DFT results

crystal	symmetry	case	functional	remark	ΔEf [eV/atom]	observed
TiZrHfTe3Se3	Cm, monoclinic	-	rev-vdW-DF2	-	-1.04	-
Tl3Na2Br5	C2/m, monoclinic	-	r2SCAN meta-GGA	-	-1.38	-
Bi2GaHf6	P-62m, hexagonal	-	r2SCAN meta-GGA	-	-0.33	-
GaAg2BS4	I-4, tetragonal	-	PET-MAD-S 1.6 (machine-learned potential)	-	-0.51	-
RhAg7	Fm-3m	-	SOGGA	-	0.10	-
ordered Co2HfSi0.5Ge1.5	Amm2, orthorhombic	-	SevenNet-l3i5 (machine-learned potential)	-	-0.55	-
NiCoPdPt3Si6	Pm, monoclinic	-	HSE06 hybrid DFT	-	-0.59	-
Ta2Nb3V2C7	R3m, rhombohedral	-	r2SCAN+SOC	doubtful: it includes the strain energy of another functional's geometry	-0.64	-
Ti3CAs	Cmcm	-	PET-MAD-S 1.6 (machine-learned potential)	-	-1.04	-
Nb3Ti3C2	Pmm2, orthorhombic	-	DFT (PBEsol)	-	-0.40	-
InHgTlBr6	P312, trigonal	-	DFT-LDA	doubtful: it includes the strain energy of another functional's geometry	-0.94	-
Rh4V3Ti	I4/mmm, tetragonal	-	MACE-MPA-0 (machine-learned potential)	-	-0.44	-
NbF4	I4/mmm, tetragonal	2D slab, 1L	DFT-LDA	doubtful: it includes the strain energy of another functional's geometry	-3.04	-
InBiSb2Te6	Pm, monoclinic	-	r2SCAN+D3(BJ)	-	-0.23	-
stannite SnHgCu2Te4	-	-	DFT-LDA	doubtful: it includes the strain energy of another functional's geometry	-0.10	-
GaAgMg2Se4	I-42m, tetragonal	-	SevenNet-l3i5 (machine-learned potential)	-	-0.84	-
Ni6Pd	R-3m, rhombohedral	-	MACE-MPA-0 (machine-learned potential)	-	0.06	-
NiCuFe2Nb6	Fmm2, orthorhombic	-	r2SCAN meta-GGA	-	0.19	-
Fe3Co2Si3	Cmmm	-	r2SCAN meta-GGA	-	-0.32	-
ZnP2	Pna2_1, orthorhombic	-	MS-PBEl	doubtful: it includes the strain energy of another functional's geometry	-0.23	ZnP2 (phase not stated): formation enthalpy = -24.3 kcal/mol, or -0.351 eV/atom (298 K)
Ni3CoB4	Cm, monoclinic	-	DFT (PBEsol)	-	-0.33	-
TaLaN2O	Pmc2_1, orthorhombic	-	HSE06 hybrid DFT	-	-2.08	-
Ru2FeCrTa2	C2/m, monoclinic	-	SevenNet-l3i5 (machine-learned potential)	-	-0.20	-
ReCoSr2O6	P2_1/c, monoclinic	-	r2SCAN meta-GGA	not the ground state	-2.35	-
Sr4As3PF4	Cm	-	HSE06 hybrid DFT	-	-2.42	-
Ir2Cr	P-62m, hexagonal	-	BLYP	doubtful: it includes the strain energy of another functional's geometry	-0.11	-
Zn8N4H3F	C222	-	DFT-LDA	doubtful: it includes the strain energy of another functional's geometry	-0.20	-
Zr4YN4	I4/m, tetragonal	-	r2SCAN+D3(BJ)-ATM	-	-1.80	-
BiAs3S6	P2_1/m, monoclinic	-	r2SCAN+rVV10+SOC	doubtful: it includes the strain energy of another functional's geometry	-0.22	-
ZnHf2C	P6_3/mmc, hexagonal	-	PET-MAD-S 1.6 (machine-learned potential)	-	-0.68	-
Al4Cu2Ti	R3m, rhombohedral	-	HSE06 hybrid DFT	doubtful: it includes the strain energy of another functional's geometry	-0.09	-
Hf2AlGe4	P-4m2	-	HSE06 hybrid DFT	-	-0.37	-